First-principles data

| crystal | space group | system | theory | remark | result |
|---|---|---|---|---|---|
| hafnium(IV) oxide | Pca21, no. 29 | vacancy-vacancy pair (V(O)–V(O)), charge +1, spin 1/2, on the O site with 3 Hf at a mean 2.10 Å and the O site with 4 Hf at a mean 2.18 Å, about C1 symmetry | r2SCAN on HSE06 geometries | the electron may be partly the host's own | total net spin on hafnium atoms 0.68 electrons; total net spin on oxygen atoms 0.32 electrons |
| hafnon (hafnium(IV) silicate) | - | Hf monovacancy (V(Hf)), charge +1, spin 1/2, about C1 symmetry | r2SCAN on HSE06 geometries | the state is in doubt | total net spin on hafnium atoms -0.01 electrons; total net spin on oxygen atoms 1.02 electrons; total net spin on silicon atoms -0.01 electrons |